The initial uptake of MoCl5 after the inhibitor 1,3-dimethylimidazol-2-ylidene (100 Pa; a full layer wherever it stays) on bare Mo(110) versus amorphous SiO2 with 4.1 OH per nm² (precursor at 10 Pa) was studied in transition-state theory on rev-vdW-DF2//r2SCAN+rVV10 (no better than guessing on published processes) (remark: this method missed its lab check on sticking probabilities; first steps on ideal surfaces, not a film's selectivity; one patch of a glass that a learned potential made; the slab has a lower form; this approach missed its lab check on selectivity; uptake on Mo(110) may be too high; uptake on SiO2 may be too low), where its log10 of the uptake rate on Mo(110) over that on SiO2 (250 °C) equals 0.0 and its log10 of the uptake rate on Mo(110) over that on SiO2 (400 °C) equals 2.5.